First-principles data

interstitial F at the (111) twin boundary in MnP-type NiSi, one solute atom per 1.14 nm² / PBEsol (remark: not checked against measurements) / segregation energy from an interstitial site in bulk NiSi (negative if bound) (most stable site) -1.52 eV